Nb8Fe (space group I4/mmm) was studied in PET-OMat-S (machine-learned potential), where its lowest zone-center optical phonon frequency (negative if imaginary) equals 99.71 1/cm.